Calculated properties

S3SeZn4 (R3m) | r2SCAN (remark: doubtful) | lattice thermal conductivity along the c axis at 300 K 15.03 W/(m K)